First-principles data

* ordered Sn₀.₅Ge₀.₅O₂ (Cmmm), -3% uniaxial strain along [001]: GW (G0W0@PBE) computed electronic band gap 2.88 eV
* SnSSe, sheet, -0.75% uniaxial strain in its plane, at right angles to a shortest lattice vector: DFT-PBE average distance from each atom to its closest neighbor 2.643 angstrom, thickness excluding van der Waals radii 3.078 angstrom, minimum first-shell distance around S 2.612 angstrom, largest S–ligand distance in the first coordination shell 2.625 angstrom, in-plane lateral strain 0.193 %